Formula; Space group; System; Functional; Density of states N(E) averaged over approximately EF ± 0.2 eV [states/eV per atom]
TiTaNb2N4; P4mm; with the lattice vectors of HfTaNb2N4; OFR2; 0.468